Calculated properties

compound; symmetry; case; experiment; theory; remark; surface energy σ [J/m2]
GaBP2(11-20); P3m1; slab thickness = 3.5 Å; -; optB88-vdW; doubtful: it includes the strain energy of another functional's geometry; 0.66
MgZnSe2(11-20); P3m1; slab thickness = 6.2 Å; -; PET-MAD-S 1.6 (machine-learned potential); -; 0.46
CdZnSSe(11-20); P3m1; slab thickness = 6.2 Å; -; revPBE; doubtful: it includes the strain energy of another functional's geometry; 0.23
ZrO2(1 0 0); C2/m; slab thickness = 6.3 Å; ZrO2 (monoclinic, P21/c): mean surface energy = 1.9 J/m² (surface enthalpy, derived from calorimetric data); DFT (PBEsol); -; 0.66
MoN(10-10); P6_3/mmc; slab thickness = 9.9 Å; -; DFT (r2SCAN); doubtful: it includes the strain energy of another functional's geometry; 2.14
TaP; P-6m2; (11-20) surface, 9.9 Å film; -; PET-OMat-S (machine-learned potential); -; 2.35
WP; P-6m2; (11-20) surface, 8.0 Å film; -; PET-MAD-S 1.6 (machine-learned potential); -; 2.42
bcc Fe(0 0 1); Im-3m; slab thickness = 7.0 Å; Fe (Im-3m): mean surface energy = 2.1 J/m² (generally measured just below the melting point); DFT (PBEsol); -; 2.98
GaAl2N3(11-20); P3m1; slab thickness = 4.7 Å; -; PBE+D3; doubtful: it includes the strain energy of another functional's geometry; 2.47
Mn2AlSb(1 0 0); P2_1; slab thickness = 9.9 Å; -; MACE-MPA-0 (machine-learned potential); -; 0.81
InAlPSb(11-20); R3m; slab thickness = 6.3 Å; -; DFT (LDA); -; 0.58
Mg2SSe(11-20); R-3m; slab thickness = 7.5 Å; -; DFT (PBEsol); -; 0.84